Computed values

1. Cu<sub>2</sub>TiTe<sub>3</sub> [P2<sub>1</sub>/m, #11], using the Cu<sub>2</sub>ZrTe<sub>3</sub> cell parameters: HSE12s calculated band gap E<sub>g</sub> 0.75 eV
2. Mn<sub>5</sub>CoIn<sub>6</sub> [Immm, #71]: DFT-HSE06 (remark: doubtful) formation enthalpy 0.01 eV/atom
3. MgCdScN [P2/m, #10]: DFT-HSE06 electronic density of states near the Fermi level (within about 0.4 eV) 0.365 states/eV per atom
4. CdI<sub>3</sub> [C2, #5], biaxially strained by +1.6% in the (100) plane: DFT-PBEsol reciprocal of the direction-averaged inverse hole effective mass 1.347 m0, median photon energy of the optical transitions 4.609 eV, strain-induced change in total energy 0.606 meV atom⁻¹, average in-plane stress (tensile positive) 0.175 GPa